crystal; symmetry; system; functional; remark; result
Zn₂NBr(100); #33; t_film = 12.4 Å; DFT-PBEsol; -; "mean NN distance 2.015 Å; slab thickness between the outermost nuclei 10.84 Å; minimum atomic pair distance r_min 1.810 Å"
AuAsO₄; #15; -; DFT-PBEsol; doubtful: it relaxed to a cell whose proportions differ from the given one's by over 8%; m_e* 1.81 mₑ
PrCd₂; -; (101̄0) surface slab, approximately 9 Å thick; PBEsol+U+SOC; -; E_vac − E_F 4.35 eV
Y₃AsTe₂; #164; neutral tellurium vacancy, calculated in a cell of 54 atoms; r2SCAN+SOC; -; density of electronic states g(E) within roughly 0.4 eV on either side of the Fermi level 0.470 states/eV per atom
rhombohedral lanthanum gallium oxide; #167; -; r2SCAN+D3(BJ)-ATM; -; ΔE_f -3.01 eV atom⁻¹
Hf₃Ti₂Se₁₀; -; nanosheet; TM; -; calculated electronic gap between occupied and empty levels 0.000 eV
Ti4AgAl5; P4/mmm; neutral Ti vacancy (site 2 of 2), 40-atom cell; r2SCAN+SOC; -; density of electronic states g(E) within roughly 0.4 eV on either side of the Fermi level 0.625 states/eV per atom
HfTaSSe3; Pm; sheet, 1 layer; DFT (LDA); doubtful; E_vac − E_F 5.24 eV